DFT results

HSE06 run on baddeleyite-type HfO2, C_O, charge +3, spin 1/2, on the O site with 3 Hf at a mean 2.08 Å, about C1 symmetry, nucleus: O with 4 Hf at 2.12 to 2.28 Å, 2.52 Å from the atom with the most spin finished: PAW-sphere p spin population of the atom = 0.014 electrons
HSE06 run on cubic Y2O3 [Ia-3], N_O, charge +2, spin 1/2, about C1 symmetry, nucleus: O with 1 N at 1.38 Å and 3 Y at 2.27 to 2.57 Å, 1.38 Å from the atom with the most spin finished: PAW-sphere p spin population of the atom = 0.190 electrons
HSE06 run on InGaZnO4 [P2/m], N_O, Ga and Zn ordered in rows, charge 0, spin 1/2, on the O site with 2 Ga and 2 Zn at a mean 2.03 Å, about Cs symmetry, nucleus: O with 1 Ga at 1.95 Å and 3 In at 2.20 to 2.22 Å, 2.83 Å from the atom with the most spin, mean of 2 alike finished: PAW-sphere p spin population of the atom = 0.019 electrons
HSE06 run on alpha-quartz SiO2, Si_i, charge +1, spin 1/2, about C1 symmetry, nucleus: O with 2 Si at 1.61 to 1.63 Å, 1.61 Å from the atom with the most spin (remark: the state is in doubt) finished: PAW-sphere p spin population of the atom = 0.051 electrons